* monoclinic cobalt diarsenide, (100) facet, terminated by As over Co: r²SCAN direction-averaged surface stress (tensile positive) -0.3 N/m
* L21 ScPd₂Ga, (110) facet, terminated by ScPd₂Ga over ScPd₂Ga: r²SCAN direction-averaged surface stress (tensile positive) 2.3 N/m